Simulation summary

clean Ir(111), tetrakis(dimethylamido)hafnium adsorbed on a full inhibitor layer of (dimethylamino)trimethylsilane (bound by SiMe3(NMe2) → SiC5H14N* + ½ H2; 1.9 per nm²), A = 1.59 nm² per cell
functional: r²SCAN+rVV10
shortest carbon–hydrogen distance, from the molecule to an inhibitor: 2.55 Å
height of the precursor Hf atom above the topmost heavy atom of the undisturbed layer: 1.8 Å
Bader net charge of the adsorbate: 0.00 e

clean TiN(100), Mo(CO)6 adsorbed on a full inhibitor layer of butanoic acid (bound by nPrCOOH → C4H7O2* + ½ H2; 5.6 per nm²), less one molecule per cell,, A = 1.78 nm² per cell
functional: r²SCAN+rVV10
shortest carbon–hydrogen distance, from the molecule to an inhibitor: 2.58 Å
height of the precursor Mo atom above the topmost heavy atom of the undisturbed layer: 2.4 Å
Bader net charge of the adsorbate: -0.03 e

clean W(110), dicarbonyl(methylcyclopentadienyl)(nitrosyl)molybdenum adsorbed on a full inhibitor layer of butanethiol (bound by BuSH → C4H9S* + ½ H2; 6.1 per nm²), less one molecule per cell,, A = 1.48 nm² per cell
functional: r²SCAN+rVV10
remark: it binds more strongly between the inhibitors; the reference layer relaxed to a lower form
shortest carbon–hydrogen distance, from the molecule to an inhibitor: 2.64 Å
height of the precursor Mo atom above the topmost heavy atom of the undisturbed layer: 1.8 Å
Bader net charge of the adsorbate: -0.17 e

bare Cu(111), tricarbonyl(1,3-cyclohexadiene)ruthenium adsorbed on a full inhibitor layer of aniline (bound by aniline → C6H6N* + ½ H2; 5.4 per nm²), less one molecule per cell,, 1.48 nm² cell
functional: r²SCAN+rVV10
shortest carbon–hydrogen distance, from the molecule to an inhibitor: 2.67 Å
height of the precursor Ru atom above the topmost heavy atom of the undisturbed layer: 3.9 Å
Bader net charge of the adsorbate: -0.01 e

w-CoO(0001) with a bridging OH density of 5.7 × 10¹⁴ cm⁻² (Co native oxide model), tricarbonyl(trimethylenemethane)ruthenium adsorbed on a full inhibitor layer of ethanol (bound by EtOH + OH* → C2H5O* + H2O; 5.7 per nm²), A = 1.40 nm² per cell
functional: r²SCAN+rVV10
shortest carbon–hydrogen distance, from the molecule to an inhibitor: 2.75 Å
height of the precursor Ru atom above the topmost heavy atom of the undisturbed layer: 3.0 Å
Bader net charge of the adsorbate: -0.02 e

amorphous HfO₂ with 6.7 OH per 100 Å² of surface, tetrakis(dimethylamido)hafnium adsorbed on a full inhibitor layer of benzoic acid (bound by PhCOOH + OH* → C7H5O2* + H2O; 5.0 per nm²), less one molecule per cell,, A = 1.19 nm² per cell
functional: r²SCAN+rVV10
remark: one patch of a glass that a learned potential made
shortest carbon–hydrogen distance, from the molecule to an inhibitor: 2.60 Å
height of the precursor Hf atom above the topmost heavy atom of the undisturbed layer: 1.1 Å
Bader net charge of the adsorbate: 0.00 e

Mo(110) surface covered by half a monolayer of oxygen on triply coordinated sites in a (2×1) pattern, bis(ethylcyclopentadienyl)ruthenium adsorbed on a full inhibitor layer of butanethiol (bound by BuSH → C4H9S* + ½ H2; 5.0 per nm²), less one molecule per cell,, A = 1.82 nm² per cell
functional: r²SCAN+rVV10
remark: a better pose may have been missed; the reference layer relaxed to a lower form
shortest carbon–hydrogen distance, from the molecule to an inhibitor: 2.50 Å
height of the precursor Ru atom above the topmost heavy atom of the undisturbed layer: 2.2 Å
Bader net charge of the adsorbate: 0.02 e